r2SCAN+rVV10 with HSE06 band edges predicts that P63/mmc InSe(0001) on P63/mmc MoTe2(0001) has a valence band offset (InSe relative to MoTe₂) of -0.478 eV and a conduction band offset (InSe relative to MoTe₂) of -0.564 eV.

r2SCAN+rVV10 with HSE06 band edges gives a MgSe (100) [Fm3̄m]/SiS₂ (010) [Ibam] stack, lattice match 2 a valence band offset (MgSe relative to SiS₂) of 2.10 eV and a conduction band offset (MgSe relative to SiS₂) of 0.762 eV.

r2SCAN+rVV10 with HSE06 band edges gives an Ar (110) [Fm3̄m]/K₂S₃ (100) [Cmc2₁] stack, lattice match 4 a valence band offset (Ar relative to K₂S₃) of -5.51 eV and a conduction band offset (Ar relative to K₂S₃) of 2.53 eV.

r2SCAN+rVV10 with HSE06 band edges gives a MgCl₂ (0001) [P3̄m1]/V₂O₅ (001) [P2₁/m] stack a valence band offset (MgCl₂ relative to V₂O₅) of 0.882 eV and a conduction band offset (MgCl₂ relative to V₂O₅) of 5.05 eV.

r2SCAN+rVV10 with HSE06 band edges gives an YTaO₄ (001) [P2/c]/Y₂MoO₆ (100) [C2/c] stack a valence band offset (YTaO₄ relative to Y₂MoO₆) of -1.31 eV and a conduction band offset (YTaO₄ relative to Y₂MoO₆) of 0.992 eV.

r2SCAN+rVV10 with HSE06 band edges predicts that P21 HfZrO4(001) [ferroelectric hafnia (100)] on Fm-3m BaTe(100) has a valence band offset (HfZrO₄ relative to BaTe) of -3.08 eV and a conduction band offset (HfZrO₄ relative to BaTe) of 0.592 eV.

r2SCAN+rVV10 with HSE06 band edges gives a Te₂SO₇ (010) [Pmn2₁]/CdSe (101̄0) [P6₃mc] stack a valence band offset (Te₂SO₇ relative to CdSe) of -3.07 eV and a conduction band offset (Te₂SO₇ relative to CdSe) of 0.301 eV.

r2SCAN+rVV10 with HSE06 band edges gives a KMgF₃ (100) [Pm3̄m]/InGa₃N₄ (010) [Cm] [wurtzite (11-20)] stack a valence band offset (KMgF₃ relative to InGa₃N₄) of -3.62 eV and a conduction band offset (KMgF₃ relative to InGa₃N₄) of 3.99 eV.

r2SCAN+rVV10 with HSE06 band edges gives a TiO₂ (101) [I4₁/amd]/ZnS (110) [F4̄3m] stack a valence band offset (TiO₂ relative to ZnS) of -2.12 eV and a conduction band offset (TiO₂ relative to ZnS) of -1.93 eV.

r2SCAN+rVV10 with HSE06 band edges predicts that an Al₂O₃ (0001) [R3̄c]/MoTe₂ (0001) [P6₃/mmc] stack has a valence band offset (Al₂O₃ relative to MoTe₂) of -1.89 eV and a conduction band offset (Al₂O₃ relative to MoTe₂) of 5.10 eV.

r2SCAN+rVV10 with HSE06 band edges gives a RbF (100) [Fm3̄m]/Sr₂TiO₄ (001) [I4/mmm] stack a valence band offset (RbF relative to Sr₂TiO₄) of -3.63 eV and a conduction band offset (RbF relative to Sr₂TiO₄) of 0.580 eV.

r2SCAN+rVV10 with HSE06 band edges predicts that a CaF₂ (110) [Fm3̄m]/Cu₂CdSnS₄ (001) [I4̄2m] stack has a valence band offset (CaF₂ relative to Cu₂CdSnS₄) of -4.31 eV and a conduction band offset (CaF₂ relative to Cu₂CdSnS₄) of 4.11 eV.

r2SCAN+rVV10 with HSE06 band edges predicts that an Ar (100) [Fm3̄m]/La₂Hf₂O₇ (110) [Fd3̄m] stack has a valence band offset (Ar relative to La₂Hf₂O₇) of -4.57 eV and a conduction band offset (Ar relative to La₂Hf₂O₇) of -0.0582 eV.

r2SCAN+rVV10 with HSE06 band edges predicts that P63mc BeO(10-10) on Cmc21 Ge2ON2(010) has a valence band offset (BeO relative to Ge₂ON₂) of -1.45 eV and a conduction band offset (BeO relative to Ge₂ON₂) of 3.69 eV.

r2SCAN+rVV10 with HSE06 band edges gives a LiCl (100) [Fm3̄m]/SrCO₃ (101) [Pnma] stack a valence band offset (LiCl relative to SrCO₃) of -0.318 eV and a conduction band offset (LiCl relative to SrCO₃) of 1.17 eV.

r2SCAN+rVV10 with HSE06 band edges predicts that a CaWO₄ (101) [I4₁/a]/In₂Ge₂O₇ (010) [C2/m] stack has a valence band offset (CaWO₄ relative to In₂Ge₂O₇) of 1.20 eV and a conduction band offset (CaWO₄ relative to In₂Ge₂O₇) of 2.90 eV.